Q: What does r²SCAN+rVV10 give for the band of the symmetric Ru-C stretch of CH bonded to two C and Ru (one mode per cell) at the reacting site after the step O-H* + RuCp2 → O-Ru(C5H5)* + CpH on α-Al₂O₃(0001) (hydroxylated, bridging OH: 15.3 nm⁻²) (1.4 nm² cell) (remark: the product may have lower forms)?
A: The average interatomic distance in the bonds that stretch is 2.110 Å and the Cartesian interatomic force constant along the bond is 8.7 eV/Å².

Task: estimate the optB88-vdW//rev-vdW-DF2 result for the reaction Ir(EtCp)(chd)* → Ir(cyclo[C(CHCH3)CHCHCHCH])(chd)* + H* on Ir(111) precovered with 3.7 NH per nm² (1.61 nm² cell, chd: 1,3-cyclohexadiene) (remark: the same calculation in rev-vdW-DF2 missed its lab check on clean surfaces' barriers; the layer has a lower arrangement that the search missed; the search may have missed a lower arrangement of the layer; it binds differently on the clean surface).
Answer: ΔΔE_TS (covered − clean, each vs. gas phase) 0.86 eV

Q: What does PBEsol on HSE06 geometries give for the Sc–Ti complex (Sc_Hf–Ti_Hf) in ordered Hf₀.₅Zr₀.₅O₂ (Pc, No. 7) (polar orthorhombic phase, Hf and Zr in alternate (001) planes, charge 0, spin 1/2, about C1 symmetry, nucleus: Sc with 7 O at 2.10 to 2.32 Å, part of the defect, 2.16 Å from the atom with the most spin) (remark: a lower, rearranged state exists)?
A: The integrated spin magnetization in the atom's Voronoi volume is -0.009 electrons.

Q: What does r²SCAN ΔSCF give for a hydroxyl's O at interstitial H (charge -1; with two electrons trapped on metals) in amorphous InGaO_x (In/Ga = 3/1) (remark: a learned potential made the glass; most sites may ionize in a larger cell; some sites aren't minima in HSE06; some sites include a lasting rearrangement of the glass; most sites are probably less stable than at charge +1)?
A: The intersite spread in the chemical shift of the O 1s photoelectron binding energy (1σ, 32 sites) is 0.45 eV.

Q: What does BEEF-vdW on rev-vdW-DF2 geometries give for an ordered monolayer of the alcohol C8H18O (R-OH → RO* + H*, R = octyl, H* on a surface anion) on clean rutile TiO₂(110) (2.61 molecules per nm², 1 per cell) (remark: not checked against measurements; sensitive to the slab's thickness)?
A: The reaction energy per molecule relative to the uncoated surface and gas-phase molecules (negative = favorable) is -1.23 eV.

Q: What does HSE06 give for interstitial O in InAlP2 (P-4m2) (remark: a lower state may be missing; this method missed its lab check)?
A: The most positive thermodynamically stable charge state is 0.00 e and the lowest thermodynamically stable charge state is -2 e.

Q: What does PBE0-D3(BJ)/SMD//B3LYP-D4 give for the aqueous cleavage of the Si-O bond of SiF3-OSiH3 (a cluster model of SiO2) by F⁻ (6 further explicit waters, etchant at 1 mol/L, associative path) (remark: this method missed its lab check)?
A: The largest free energy barrier at 25 °C measured from the reactants or any preceding minimum is 29.0 kJ/mol and the log10 of the reaction rate per bond in 1/s from the Eyring equation at 25 °C with 1 M etchant is 7.7.

Task: estimate the r²SCAN+rVV10 result for a single indium atom on the (110) face of tantalum (remark: this method missed its lab check on metal adatoms).
Answer: adatom adsorption energy, E_ads = E(slab+atom) − E(slab) − E(atom) -3.226 eV

Q: What does r²SCAN+rVV10 give for the reaction N-H* + AlBr3 → N-AlBr2* + HBr (first ligand exchange) on β-phase Si₃N₄(0001) at coverages of 6.0 NH₂ nm⁻² and 6.0 NH nm⁻² (1.50 nm² cell) (remark: this method missed its lab check on barriers; a higher saddle may lie on the way; the saddle may be that of another motion)?
A: The transition-state energy above the adsorbed reactants is 1.47 eV, the energy of the transition state with respect to the infinitely separated reactants is -0.91 eV, the barrier for the reverse step from an intermediate is 0.37 eV and the overall barrier Eb (biggest climb from any state to a downstream state, up to and including desorption) is 1.82 eV.

Q: What does r²SCAN on HSE06 geometries give for Zr on Si's site next to interstitial O in α-quartz SiO2 (P3221) (charge +1, spin 1/2, about C1 symmetry, nucleus: Zr with 6 O at 1.89 to 2.52 Å, part of the defect, 2.32 Å from the atom with the most spin) (remark: the isotropic part lacks core polarization; in a test radical the isotropic part was over 25% off the all-electron value)?
A: The ⁹¹Zr anisotropic hyperfine coupling constant b (A∥ = a + 2b) is -0.35 MHz.

Task: estimate the r²SCAN on HSE06 geometries result for N on O's site next to Y on Zr's site in monoclinic ZrO2 (P21/c) (charge +3, spin 1/2, on the O site with 3 Zr at a mean 2.09 Å, about C1 symmetry, nucleus: Zr with 7 O at 2.02 to 2.31 Å and 1 N at 2.62 Å, 2.62 Å from the atom with the most spin) (remark: the isotropic part lacks core polarization; in a test radical the isotropic part was over 25% off the all-electron value).
Answer: ⁹¹Zr anisotropic hyperfine coupling constant b (A∥ = a + 2b) -1.04 MHz

Q: What does LAK on r²SCAN geometries give for an O atom (bonded to 3 In and 1 Zn; 3.23 Å from the defect) at an O vacancy holding two H (charge +2; as one H on metal and a hydroxyl; the missing O was bonded to 2 In and 2 Zn; nearest metals Zn at 1.9 Å, In at 2.4 Å, Zn at 2.7 Å, In at 2.7 Å and Zn at 3.1 Å) in amorphous In-Zn oxide (In:Zn = 1:2) (remark: such values missed their lab check; a learned potential made the glass)?
A: The ¹⁷O QCC (C_Q) is -1.96 MHz.

Task: estimate the G0W0@ωB97X-D3(BJ)//ωB97X-D3(BJ) result for gaseous Ti(CF3)Cl3 (name: trichloro(trifluoromethyl)titanium) (remark: not checked against measurements).
Answer: BE of occupied level 13 (levels counted from the highest, degeneracies grouped) 23.3 eV, BE of occupied level 14 (levels counted from the highest, degeneracies grouped) 25.2 eV, BE of occupied level 15 (levels counted from the highest, degeneracies grouped) 38.1 eV and BE of occupied level 16 (levels counted from the highest, degeneracies grouped) 40.5 eV

Q: What does LDA give for rock-salt MgO with 1 B on Mg sites and 1 N on O sites in a 16-formula-unit supercell (lowest arrangement found, stress-free, space group Cm, pseudocubic axes a ≤ b ≤ c, single domain at 0 K and fixed strain) (remark: the same calculation in r2SCAN+rVV10 missed its lab check; r2SCAN+rVV10 misses the rise in permittivity seen in real (Be,Mg)O films)?
A: The lowest eigenvalue of ε(0) is 9.40, the second-largest eigenvalue of the total (electronic + ionic) dielectric tensor is 9.81 and the static dielectric constant εs (largest principal component) is 10.2.

Q: What does PBEsol ΔSCF on r²SCAN+rVV10 geometries give for a C atom (in C4H10Ga; bonded to 2 H, C and Ga; one of 2 alike) of reacted GaEt3 (split into C4H10Ga (on As) and C2H5 (on Ga)) on clean (110) surface of GaAs (coverage 0.74 per nm²) (remark: its lab check passed, but had no case like this; other products may be lower)?
A: The C 1s binding energy (referenced to the vacuum level of the adsorbate-free surface, calibrated to one measured line) is 288.90 eV.

Task: estimate the r²SCAN on HSE06 geometries result for substitutional W on the Al site in AlN (charge +2, spin 1/2, about Cs symmetry, nucleus: W with 4 N at 1.90 to 1.96 Å, part of the defect and with the most spin).
Answer: integrated spin magnetization in the atom's Voronoi volume 0.693 electrons

Q: What does HSE06-D3(BJ) on r²SCAN+rVV10 geometries give for a parallel bilayer of H-WTe2 on HfS2 sliding from AbC AbA to AbC BcB stacking (sites lettered from the bottom, anions in capitals, strained to a common lattice) (remark: not checked against measurements; rough, as the gap is nearly or fully closed)?
A: The change in the electrostatic potential jump, upper minus lower vacuum is -58.7 mV and the 2D switchable OOP polarization (half the absolute change in dipole moment per area) is 0.260 pC/m.

When SZn (phase not stated) is measured, the defect level below the conduction band is 140 meV (for I, donor).
Q: What does r²SCAN with HSE06 band edges + a hydrogenic model with r²SCAN's band mass give for substitutional I on the S site in zinc blende SZn (F4̄3m, No. 216) (remark: the host's gap may be too narrow; this method missed its lab check)?
A: The donor level (+/0) above Ev is 3.34 eV and the donor level (+/0) below Ec is 0.04 eV.

Q: What does transition-state theory on HSE06-D3(BJ)//r²SCAN+rVV10 with a ωB97M-V cluster correction give for the etch step (*Si)2(*SiH)Si(NH2) + HBr(g) → (*Si)2(*SiH)SiBr + NH3(g) (HBr replacing NH2) on silicon (100)-(2×1) surface whose dimers each carry one NH₂ and one H, with NH₂ always on the same side of the row (1.18 nm² cell) (remark: r2SCAN+rVV10 missed its lab check on barriers; a higher saddle may lie on the way; a lower path may exist; the saddle covers only a later part of the step)?
A: The log₁₀[k(25 °C)/s⁻¹] for reaction from the adsorbed complex is 5.8, the log₁₀[k(250 °C)/s⁻¹] for reaction from the adsorbed complex is 9.2 and the log₁₀[k(600 °C)/s⁻¹] for reaction from the adsorbed complex is 11.1.

Q: What does optB88-vdW//rev-vdW-DF2 give for the reaction Rh(acac)(cod)* → Rh(cyclo[CCH2CH2CHCHCH2CH2CH])(acac)* + H* on Rh(211) precovered with 7.9 O per nm² (1.78 nm² cell, acac: acetylacetonate, cod: 1,5-cyclooctadiene) (remark: the same calculation in rev-vdW-DF2 missed its lab check on clean surfaces' barriers; the surface itself rearranges)?
A: The activation energy (Ea) relative to the adsorbed reactant state is 1.09 eV.

Task: estimate the binary-encounter-Bethe (BEB) theory on Hartree-Fock orbitals with an ωB97M-V threshold result for gaseous SI2 (name: sulfur diiodide) (remark: this method missed its lab check).
Answer: maximum total EI cross section 13.8 Å²

Task: estimate the r²SCAN on r²SCAN+rVV10 geometries result for an Al atom (in CH3Al; bonded to C, and to 3 Pt of the surface) of reacted AlMe3 (split into CH3Al (on Pt) and 2 × CH3 (on Pt)) on adsorbate-free Pt (111) facet (coverage 0.94 per nm²) (remark: other products may be lower).
Answer: Al Bader charge (ground state) 2.12 e, Bader charge of Al with the core hole (hole charge included) 1.57 e and change in adsorbate Bader electron population from the ground state to the core-hole state (overestimates electron transfer) 1.41

Task: estimate the HSE06-D3(BJ)//r²SCAN+rVV10 result for the reaction CH3* + H* → CH4(g) (recombinative desorption) at two top atoms that face each other across a trough (Ga-CH3 and P-H) on otherwise clean GaP(110) surface (1.25 nm² cell) (remark: its k-points omit Γ, so the gap may be too wide).
Answer: calculated initial band gap Eg of the thin slab with its surface states 2.24 eV, E_HOMO (slab, vs. vacuum, before reaction) -5.83 eV, slab ε_LUMO referenced to the vacuum level (before reaction) -3.59 eV, calculated band gap of the thin slab at the transition state (surface states included) 2.29 eV, calculated final-state band gap Eg of the thin slab (with surface states, without any gas-phase product) 2.34 eV and position of the slab's highest filled level on the vacuum scale following the reaction and release of any volatile product -6.03 eV

Task: estimate the harmonic transition-state theory on RPBE//rev-vdW-DF2 result for the reaction SiH₂I₂* → SiH₂I* + I* on Si-terminated MnP-type RhSi(011) (axes b < a < c) precovered with 12.6 Si per nm² (1.58 nm² cell) (remark: the search may have missed a lower arrangement of the layer; the reactant is unbound in this method, so this means little).
Answer: base-10 logarithm of the forward reaction rate constant in s⁻¹ at 200 °C 9.6, base-10 logarithm of the forward reaction rate constant in s⁻¹ at 300 °C 10.1 and base-10 logarithm of the forward reaction rate constant in s⁻¹ at 400 °C 10.4

Q: What does r2SCAN give for a Zn atom (bonded to 4 O; 3.67 Å from the defect) at two interstitial H from a split H2 (charge 0; as one H on metal and a hydroxyl; the metals nearest to either H are Zn at 1.6 Å, Zn at 2.4 Å, In at 2.5 Å, Zn at 2.6 Å and In at 2.7 Å) in amorphous InZnO_x (In/Zn = 2/1) (remark: not checked against measurements; a learned potential made the glass; with the core hole its sign may differ)?
A: The initial-state contribution to the Zn 1s binding energy shift from the average over Zn atoms in the defect-free film is -0.03 eV and the initial-state ΔBE(Zn 1s) vs. the same atom without the defect is -0.05 eV.

Q: What does optB86b-vdW on r²SCAN geometries give for Li at an interstitial site in N₃Nb₄ (I4/mmm, No. 139) (remark: not checked against measurements)?
A: The Li defect formation energy (reference: elemental bulk Li) is 3.23 eV.

Q: What does r²SCAN on HSE06 geometries give for Pd on Si's site in zinc-blende SiGe (F-43m) (an ordered alloy, charge -1, spin 1/2, about C1 symmetry, nucleus: Ge with 4 Si at 2.40 to 2.41 Å, 6.13 Å from the atom with the most spin) (remark: not the lowest state that a search found; the ground state is unsure; sensitive to the k-mesh; rough, as it's sensitive to the k-mesh; the isotropic part lacks core polarization)?
A: The isotropic ⁷³Ge hyperfine constant is -14.0 MHz and the ⁷³Ge dipolar hyperfine constant T (A∥ = a_iso + 2T) is -1.70 MHz.

Q: What does LAK + defect scattering theory give for one extra Si atom in CoSi (P2₁3, No. 198) (having taken the site of one Co, which it pushed off) (remark: not checked against measurements; only the initial slope, as a whole at.% may add far less; may not be converged with the cell's size; less reliable, as a host atom has left its site)?
A: The residual resistivity per atomic percent in the dilute limit is 2270 μΩ cm per at.%.

Task: estimate the harmonic transition-state theory on rev-vdW-DF2 result for SiH₃CH₃* → SiH₂CH₃* + H* on the Si-terminated NiSi₂(111) surface with 7.8 CO/nm² preadsorbed (1.15 nm² cell) (remark: this method missed its lab check on clean surfaces' barriers; the layer has a lower arrangement that the search missed; the surface itself rearranges; the layer is metastable).
Answer: log10 γ (reaction probability per gas-phase collision with the surface, no blocking by the layer, 300 °C) -4.8

Q: What does harmonic transition-state theory on optB88-vdW//rev-vdW-DF2 give for *Ni(C₂H₄)Cl → *NiCl + *C₂H₄ on the Al-terminated (101̄1) facet of Ni₂Al₃ (remark: the same calculation in rev-vdW-DF2 missed its lab check on barriers; the barrier may be too low, as DFT didn't follow the whole path)?
A: The lg(k_rev/s⁻¹) at 300 °C, site-normalised, unit coverages is 2.9.

Q: What does r²SCAN with HSE06 band edges give for Au at an interstitial site in Dy₂O₃ (Ia3̄, No. 206) (remark: a lower state may be missing; the carriers may be the host's own; a further charge may be stable)?
A: The lowest thermodynamically stable charge state is -1 e.

Task: estimate the RPBE//rev-vdW-DF2 result for the reaction AlH3(N(CH3)3)* → AlH3* + N(CH3)3* on Al/Ni-terminated NiAl(110) precovered with 3.0 Me-amd per nm² (1.64 nm² cell, Me-amd: N,N'-dimethylacetamidinate) (remark: getting through the layer probably has a higher barrier; the reactant is unbound in this method, so this means little).
Answer: activation energy (Ea) relative to the adsorbed reactant state 2.67 eV